Simulation summary

Compound & Space group & System & Method & Remark & Result \\
\hline
an extra O atom in amorphous Ir45Ta55 & - & in one cell, at the most stable site, with nearby atoms Ta 2.10, Ta 2.12, Ta 2.16, Ta 2.23, Ta 2.50 Å away, without zero-point energy & DFT-r2SCAN & not checked against measurements; the glass itself settled at a site, which makes this unsure; a most stable site has a host atom moved to another place, and a lower one may have been missed; a learned potential made the glass & solution energy at the most stable site (per atom, from triplet O2 gas) -4.25 eV \\
Ni$_{2}$Al$_{3}$ & P$\bar{3}$m1, trigonal & Be diffusion via vacancies, Al sublattice, paired with V_Al, rich limits at the elemental references or the onset of spontaneous vacancy formation, other compounds not considered & optB86b-vdW on r2SCAN geometries & the same calculation in r2SCAN missed its lab check; an upper bound; diffusion in real samples may be far faster & activation energy of diffusion with equilibrium vacancies (Ni-rich) 2.85 eV; activation energy of diffusion with equilibrium vacancies (Al-rich) 3.88 eV \\
amorphous Ga-Zn oxide (Ga:Zn = 1:1) & - & O vacancy holding two H (charge +2) & DFT-r2SCAN & not checked against measurements; a learned potential made the glass; with the core hole its sign may differ; some sites include a lasting rearrangement of the glass & scatter (1σ) of the initial-state O 1s binding-energy shift (among 8 sites, each averaged over the O other than a hydroxyl's within 4 Å of the defect, relative to the same atoms without it) 0.08 eV \\
alpha-quartz germanium oxide & P3$_{1}$21, trigonal & As on the Ge site (AsGe) & DFT-HSE06 & the host's gap may be too narrow; this method missed its lab check & transition level below conduction band (+1/-1) 1.21 eV \\
a C dangling bond (backed by three Si) with added F near the interface of SiO2 on the polar faces of 4H-SiC (model 2) & - & 0.9 Å into the 4H-SiC from interface 2, the C face, (000-1), of 4H-SiC against SiO2 & HISS & one site in one model; the site was built around H, so may be tight; a lower structure may be missing; not checked against measurements & passivation reaction energy (negative if exothermic) exchanging atoms with F2 molecules (Fermi level at mid-gap of 4H-SiC) -2.86 eV; passivation reaction energy (negative if exothermic) from HF, releasing 1/2 H2 (Fermi level at mid-gap of 4H-SiC) 0.18 eV \\
reaction HCOOH* → CHOH* + O* on Ru(0001) precovered with 1.3 DMPD per nm² & - & 1.59 nm² cell, dmpd: 2,4-dimethylpentadienyl & optB88-vdW//rev-vdW-DF2 & the same calculation in rev-vdW-DF2 missed its lab check on clean surfaces' barriers; an adsorbed state may be short-lived & reverse activation barrier from the separately adsorbed products 0.98 eV \\
O vacancy with 2 La in place of 2 Hf beside it near the interface of amorphous HfO2 on monolayer WSe2 & - & 2.0 Å from interface 1 on the amorphous HfO$_{2}$ side & HSE06+D3(BJ) & one site in one model & net spin moment (charge state 0) 0.00 μB \\
single Sr atom inserted into an amorphous SiN:H network with 20 at.% H & - & q = 0, mean over supercells & HSE06 on r2SCAN geometries & not checked against measurements; the glass is a bond-switching model; a lower path may be missing; the guest binds to a flaw of the glass in some cells & barrier to migrate 10 Å from its lowest site 3.21 eV \\